Relaxed structures from a DFT study of the etch step *NH + HF(g) → F (on 1 Ti) + *NH-H (HF splitting its H-F bond) on TiN(111), with a full layer of NH in the places of the next N

They can include metastable forms and reference structures, such as a clean host or a free molecule. Learned potentials proposed many of the starting structures, and made any amorphous part.

A slab (FH13N48O12Ti48), relaxed in r2SCAN+rVV10 with the first 48 atoms held:
122
Lattice="10.3475 0 0 -5.1737 8.9612 0 0 0 25" pbc="T T F"
O 1.725 0 6
O 6.898 0 6
O -0.862 1.494 6
O 4.311 1.494 6
O 1.725 2.987 6
O 6.898 2.987 6
O -0.862 4.481 6
O 4.311 4.481 6
O -3.449 5.974 6
O 1.725 5.974 6
O -0.862 7.468 6
O 4.312 7.468 6
Ti 3.449 0 6.95
Ti 8.623 0 6.95
Ti 0.862 1.494 6.95
Ti 6.036 1.494 6.95
Ti -1.725 2.987 6.95
Ti 3.449 2.987 6.95
Ti 0.862 4.481 6.95
Ti 6.036 4.481 6.95
Ti -1.725 5.974 6.95
Ti 3.449 5.974 6.95
Ti -4.311 7.468 6.95
Ti 0.862 7.468 6.95
N 0 0 8.169
N 5.174 0 8.169
N 2.587 1.494 8.169
N 7.761 1.494 8.169
N 0 2.987 8.169
N 5.174 2.987 8.169
N -2.587 4.481 8.169
N 2.587 4.481 8.169
N 0 5.974 8.169
N 5.174 5.974 8.169
N -2.587 7.468 8.169
N 2.587 7.468 8.169
Ti 1.725 0 9.389
Ti 6.898 0 9.389
Ti -0.862 1.494 9.389
Ti 4.311 1.494 9.389
Ti 1.725 2.987 9.389
Ti 6.898 2.987 9.389
Ti -0.862 4.481 9.389
Ti 4.311 4.481 9.389
Ti -3.449 5.974 9.389
Ti 1.725 5.974 9.389
Ti -0.862 7.468 9.389
Ti 4.312 7.468 9.389
N 3.448 0 10.612
N 8.624 0 10.612
N 0.863 1.493 10.612
N 6.038 1.493 10.61
N -1.723 2.987 10.612
N 3.449 2.987 10.61
N 0.861 4.482 10.61
N 6.037 4.481 10.609
N -1.725 5.975 10.612
N 3.449 5.975 10.609
N -4.311 7.468 10.612
N 0.862 7.469 10.612
Ti 0.004 0.003 11.84
Ti 5.175 0.004 11.835
Ti 2.587 1.493 11.835
Ti 7.761 1.493 11.834
Ti 0.002 2.99 11.836
Ti 5.177 2.987 11.828
Ti -2.587 4.481 11.831
Ti 2.585 4.483 11.829
Ti -0.001 5.974 11.834
Ti 5.17 5.967 11.833
Ti -2.586 7.474 11.84
Ti 2.587 7.468 11.832
N 4.313 1.489 13.049
N 1.72 2.986 13.049
N 4.31 4.478 13.048
N 6.898 5.972 13.048
N 4.31 7.466 13.049
N 1.728 0.006 13.063
N 6.897 0 13.052
N -0.859 1.495 13.054
N 6.898 2.986 13.051
N -0.862 4.48 13.053
N 1.724 5.974 13.052
N -0.863 7.471 13.054
Ti 3.456 2.998 14.243
Ti 0.862 1.492 14.302
Ti 6.033 1.497 14.288
Ti -1.72 2.985 14.288
Ti 0.867 4.48 14.291
Ti 6.037 4.481 14.285
Ti -1.725 5.969 14.284
Ti 3.449 5.976 14.286
Ti 0.857 7.47 14.288
Ti 6.034 7.465 14.278
Ti -1.725 8.957 14.301
Ti 3.445 8.96 14.284
N -2.587 7.453 15.347
N 5.161 8.954 15.348
N 5.174 0.002 15.362
N 2.576 1.475 15.404
N 7.759 1.493 15.354
N 0.001 2.989 15.362
N 5.165 2.986 15.353
N 2.59 4.473 15.353
N 7.759 4.479 15.355
N 0 5.973 15.354
N 5.173 5.973 15.353
N 2.586 7.466 15.355
H 2.843 1.926 16.277
H 5.157 0.009 16.377
H 7.765 1.489 16.369
H 0.014 2.976 16.377
H 5.186 3.008 16.367
H -2.586 4.482 16.369
H 2.603 4.499 16.367
H -0.01 5.977 16.369
H 5.186 5.993 16.368
H -2.608 7.441 16.362
H 2.587 7.472 16.369
H 5.161 8.93 16.362
H 2.007 0.495 16.765
F 1.831 0.191 17.658

A slab (FH13N48O12Ti48), relaxed in r2SCAN+rVV10 with the first 48 atoms held:
122
Lattice="10.3475 0 0 -5.1737 8.9612 0 0 0 25" pbc="T T F"
O 1.725 0 6
O 6.898 0 6
O -0.862 1.494 6
O 4.311 1.494 6
O 1.725 2.987 6
O 6.898 2.987 6
O -0.862 4.481 6
O 4.311 4.481 6
O -3.449 5.974 6
O 1.725 5.974 6
O -0.862 7.468 6
O 4.312 7.468 6
Ti 3.449 0 6.95
Ti 8.623 0 6.95
Ti 0.862 1.494 6.95
Ti 6.036 1.494 6.95
Ti -1.725 2.987 6.95
Ti 3.449 2.987 6.95
Ti 0.862 4.481 6.95
Ti 6.036 4.481 6.95
Ti -1.725 5.974 6.95
Ti 3.449 5.974 6.95
Ti -4.311 7.468 6.95
Ti 0.862 7.468 6.95
N 0 0 8.169
N 5.174 0 8.169
N 2.587 1.494 8.169
N 7.761 1.494 8.169
N 0 2.987 8.169
N 5.174 2.987 8.169
N -2.587 4.481 8.169
N 2.587 4.481 8.169
N 0 5.974 8.169
N 5.174 5.974 8.169
N -2.587 7.468 8.169
N 2.587 7.468 8.169
Ti 1.725 0 9.389
Ti 6.898 0 9.389
Ti -0.862 1.494 9.389
Ti 4.311 1.494 9.389
Ti 1.725 2.987 9.389
Ti 6.898 2.987 9.389
Ti -0.862 4.481 9.389
Ti 4.311 4.481 9.389
Ti -3.449 5.974 9.389
Ti 1.725 5.974 9.389
Ti -0.862 7.468 9.389
Ti 4.312 7.468 9.389
N 3.449 0.001 10.61
N 8.625 0 10.612
N 0.861 1.495 10.611
N 6.036 1.494 10.61
N -1.725 2.987 10.61
N 3.449 2.987 10.61
N 0.863 4.481 10.61
N 6.035 4.48 10.611
N -1.725 5.974 10.61
N 3.451 5.975 10.612
N -4.311 7.468 10.612
N 0.864 7.468 10.61
Ti 0.004 -0.001 11.837
Ti 2.587 1.492 11.836
Ti 7.761 1.494 11.831
Ti -0.003 2.99 11.834
Ti 5.171 2.985 11.833
Ti -2.587 4.483 11.836
Ti 2.588 4.481 11.832
Ti 0.004 5.976 11.83
Ti 5.178 5.975 11.838
Ti -2.587 7.468 11.833
Ti 2.585 7.468 11.834
Ti 0.004 8.96 11.829
N 4.311 1.495 13.049
N -0.863 4.479 13.049
N -0.861 7.468 13.045
N 9.483 1.493 13.051
N 1.724 2.988 13.051
N 6.897 2.986 13.05
N 4.31 4.48 13.051
N -3.451 5.976 13.055
N 1.723 5.976 13.052
N 4.321 7.468 13.057
N -3.451 8.959 13.055
N 1.724 8.959 13.051
Ti 3.445 0.016 14.261
Ti 8.625 0 14.286
Ti 0.861 1.497 14.286
Ti 6.03 1.492 14.282
Ti 3.445 2.993 14.29
Ti 8.618 2.983 14.29
Ti 0.856 4.484 14.282
Ti 6.034 4.479 14.286
Ti -1.73 5.959 14.262
Ti 3.45 5.977 14.286
Ti -4.299 7.469 14.308
Ti 0.855 7.468 14.292
N 10.341 0.005 15.355
N 2.585 1.499 15.351
N 7.756 1.491 15.354
N -0.003 2.988 15.355
N 5.171 2.986 15.355
N 2.583 4.484 15.354
N 7.759 4.475 15.351
N -0.012 5.978 15.358
N 5.166 5.969 15.354
N -2.591 7.468 15.4
N 2.584 7.468 15.354
N -0.012 8.958 15.357
H -2.075 7.479 16.276
H 5.186 0.028 16.371
H 10.331 0.001 16.37
H 2.581 1.464 16.365
H 7.757 1.488 16.369
H 0 2.982 16.369
H 5.175 2.991 16.369
H -2.595 4.509 16.366
H 2.584 4.486 16.369
H 0.01 5.949 16.372
H 5.154 5.972 16.369
H 2.603 7.469 16.368
H -3.694 7.451 16.831
F -4.015 7.448 17.733

A slab (FH13N48O12Ti48), relaxed in r2SCAN+rVV10 with the first 48 atoms held:
122
Lattice="10.3475 0 0 -5.1737 8.9612 0 0 0 25" pbc="T T F"
O 1.725 0 6
O 6.898 0 6
O -0.862 1.494 6
O 4.311 1.494 6
O 1.725 2.987 6
O 6.898 2.987 6
O -0.862 4.481 6
O 4.311 4.481 6
O -3.449 5.974 6
O 1.725 5.974 6
O -0.862 7.468 6
O 4.312 7.468 6
Ti 3.449 0 6.95
Ti 8.623 0 6.95
Ti 0.862 1.494 6.95
Ti 6.036 1.494 6.95
Ti -1.725 2.987 6.95
Ti 3.449 2.987 6.95
Ti 0.862 4.481 6.95
Ti 6.036 4.481 6.95
Ti -1.725 5.974 6.95
Ti 3.449 5.974 6.95
Ti -4.311 7.468 6.95
Ti 0.862 7.468 6.95
N 0 0 8.169
N 5.174 0 8.169
N 2.587 1.494 8.169
N 7.761 1.494 8.169
N 0 2.987 8.169
N 5.174 2.987 8.169
N -2.587 4.481 8.169
N 2.587 4.481 8.169
N 0 5.974 8.169
N 5.174 5.974 8.169
N -2.587 7.468 8.169
N 2.587 7.468 8.169
Ti 1.725 0 9.389
Ti 6.898 0 9.389
Ti -0.862 1.494 9.389
Ti 4.311 1.494 9.389
Ti 1.725 2.987 9.389
Ti 6.898 2.987 9.389
Ti -0.862 4.481 9.389
Ti 4.311 4.481 9.389
Ti -3.449 5.974 9.389
Ti 1.725 5.974 9.389
Ti -0.862 7.468 9.389
Ti 4.312 7.468 9.389
N 3.451 0 10.61
N 8.624 0 10.611
N 0.862 1.494 10.609
N 6.037 1.494 10.612
N -1.726 2.989 10.61
N 3.45 2.987 10.608
N 0.862 4.481 10.61
N 6.035 4.482 10.61
N -1.725 5.975 10.611
N 3.449 5.974 10.612
N -4.312 7.468 10.611
N 0.863 7.467 10.61
Ti 2.589 1.493 11.828
Ti 7.763 1.496 11.834
Ti -0.002 2.989 11.829
Ti 5.175 2.989 11.831
Ti 2.584 4.473 11.833
Ti 7.759 4.481 11.833
Ti 0 5.975 11.831
Ti 5.176 5.979 11.84
Ti -2.586 7.471 11.835
Ti 2.59 7.473 11.84
Ti -5.174 8.96 11.834
Ti 0.001 8.96 11.833
N 9.481 1.492 13.048
N 1.723 2.985 13.048
N 4.312 4.479 13.049
N 1.723 5.973 13.048
N -3.448 8.957 13.048
N 6.902 0.002 13.054
N 4.311 1.492 13.05
N 6.899 2.986 13.052
N -0.864 4.48 13.051
N -3.449 5.978 13.055
N -0.863 7.467 13.052
N 4.315 7.473 13.062
Ti 0.87 1.505 14.242
Ti 3.447 0.002 14.289
Ti 8.622 0 14.301
Ti 6.042 1.489 14.287
Ti -1.72 2.987 14.289
Ti 3.451 2.987 14.285
Ti 0.862 4.482 14.286
Ti 6.035 4.476 14.285
Ti -1.731 5.977 14.287
Ti 3.447 5.971 14.279
Ti 0.859 7.464 14.284
Ti 6.035 7.466 14.302
N 5.174 5.96 15.347
N 2.575 7.461 15.346
N 2.58 1.492 15.352
N 7.762 1.495 15.362
N 0.003 2.98 15.352
N 5.172 2.985 15.354
N 2.586 4.479 15.352
N 7.76 4.479 15.354
N 0 5.971 15.354
N -2.586 7.469 15.362
N 5.163 8.943 15.404
N -0.001 8.96 15.354
H 0.25 0.438 16.277
H 2.598 1.515 16.366
H 7.777 1.482 16.377
H 0.013 3.003 16.367
H 5.176 2.986 16.369
H 2.597 4.498 16.367
H 7.752 4.478 16.369
H 5.152 5.949 16.362
H -0.001 5.975 16.369
H 2.572 7.437 16.361
H -2.602 7.477 16.377
H 0.006 8.955 16.369
H 4.596 7.963 16.765
F 4.418 7.658 17.657
